Simulation summary

[r2SCAN+rVV10] wurtzite GaN co-doped with Ca (16.7% of cation sites) and Si (16.7% of cation sites), (0001) layer biaxially strained by +2%, one Ga32Ca8Si8N48 quasirandom cell, no configurational averaging: mean Born effective charge of Ga (perpendicular to c) = 2.70 e, mean Born effective charge of Ga (along c) = 2.77 e, mean Born effective charge of Ca (perpendicular to c) = 2.19 e, mean Born effective charge of Ca (along c) = 2.29 e, mean Born effective charge of Si (perpendicular to c) = 3.19 e, mean Born effective charge of Si (along c) = 3.19 e
[r2SCAN+rVV10] scandium-doped wurtzite GaN (41.7% of cation sites), (0001) layer biaxially strained by -3%, one Ga28Sc20N48 quasirandom cell, no configurational averaging: mean Born effective charge of Ga (perpendicular to c) = 2.69 e, mean Born effective charge of Ga (along c) = 2.82 e, mean Born effective charge of Sc (perpendicular to c) = 3.09 e, mean Born effective charge of Sc (along c) = 3.17 e, mean Born effective charge of N (perpendicular to c) = -2.86 e, mean Born effective charge of N (along c) = -2.96 e
[r2SCAN+rVV10] wurtzite GaN with Zn on 4.17% of the cation sites and Si on 4.17% of the cation sites, stress-free, one quasi-random Ga44Zn2Si2N48 cell: mean Born effective charge of Ga (perpendicular to c) = 2.64 e, mean Born effective charge of Ga (along c) = 2.77 e, mean Born effective charge of Zn (perpendicular to c) = 1.86 e, mean Born effective charge of Zn (along c) = 2.02 e, mean Born effective charge of Si (perpendicular to c) = 3.12 e, mean Born effective charge of Si (along c) = 3.24 e
[r2SCAN+rVV10] dysprosium-doped wurtzite GaN (25% of cation sites), fully relaxed, single Ga36Dy12N48 SQS: mean Born effective charge of Ga (perpendicular to c) = 2.71 e, mean Born effective charge of Ga (along c) = 2.78 e, mean Born effective charge of Dy (perpendicular to c) = 3.10 e, mean Born effective charge of Dy (along c) = 3.42 e, mean Born effective charge of N (perpendicular to c) = -2.80 e, mean Born effective charge of N (along c) = -2.94 e